Simulation summary

At the r²SCAN level, FeNi2Ge3 (space group #62) shows an average volume per atom of 13 Å³/atom.